Calculated properties

1. Li₃In(AsO₄)₂ [C2/m]: r²SCAN enthalpy of formation -1.85 eV/atom
2. YPd2Zn9 [I41/amd]: r²SCAN average QTAIM charge of Y 1.70 e, average QTAIM charge of Pd -0.83 e, average QTAIM charge of Zn -0.01 e